{"compound": "zircon-type LuPO4", "space_group": "I41/amd, tetragonal", "method": "r2SCAN", "lowest Γ-point phonon frequency excluding acoustic modes (imaginary reported as negative) [1/cm]": 120.1}
{"compound": "K2TaNbO6", "space_group": "R3m, rhombohedral", "system": "under biaxial strain of +1.5% in the (0001) plane", "method": "PBE", "computed Eg (direct) [eV]": 2.413}